Simulation summary

polar orthorhombic (Pca21) ZrO2 with V on 12.5% of the cation sites and N on 6.25% of the anion sites, stress-free, one quasi-random Zr28V4O60N4 cell
functional: r2SCAN+rVV10
remark: the polar phase is strongly distorted; a more distorted form of the stress-free polar phase is lower
ECN of V: 3.9
average bond length of V: 1.804 Å
ECN of Zr: 6.3
average bond length of Zr: 2.131 Å
ECN of O: 3.1
average bond length of O: 2.101 Å

V- and N-doped o-Hf0.5Zr0.5O2 (Pca2₁), V on 6.25% of cation sites and N on 3.12% of anion sites, stress-free, one quasi-random Hf15Zr15V2O62N2 cell
functional: r2SCAN+rVV10
ECN of V: 3.8
average bond length of V: 1.830 Å
ECN of Hf: 6.6
average bond length of Hf: 2.126 Å
ECN of Zr: 6.6
average bond length of Zr: 2.140 Å

monoclinic Hf0.5Zr0.5O2 of space group P21/c doped with V at a 12.5% cation-site fraction and N at a 6.25% anion-site fraction, stress-free, one quasi-random Hf14Zr14V4O60N4 cell
functional: r2SCAN+rVV10
ECN of V: 4.0
average bond length of V: 1.810 Å
ECN of Hf: 6.6
average bond length of Hf: 2.122 Å
ECN of Zr: 6.4
average bond length of Zr: 2.130 Å

monoclinic (P21/c) Hf0.5Zr0.5O2 with V on 12.5% of the cation sites and compensating vacancies on 3.12% of the cation sites, stress-free, one quasi-random Zr14Hf13V4O64 cell
functional: r2SCAN+rVV10
ECN of V: 4.1
average bond length of V: 1.774 Å
ECN of Hf: 6.6
average bond length of Hf: 2.119 Å
ECN of Zr: 6.5
average bond length of Zr: 2.127 Å

tetragonal polymorph of Hf0.5Zr0.5O2 (P42/nmc) with 9.38% of its cation sites taken by Ga and 9.38% by V, stress-free, one quasi-random Hf13Zr13Ga3V3O64 cell
functional: r2SCAN+rVV10
remark: the tetragonal cell is distorted, and is tetragonal only on average
ECN of V: 4.5
average bond length of V: 1.796 Å
ECN of O: 2.8
average bond length of O: 2.045 Å